Computed values

We ran DFT-r2SCAN on Mn3V2W [P4/mmm] and found that its calculated E_gap is 0.0 eV.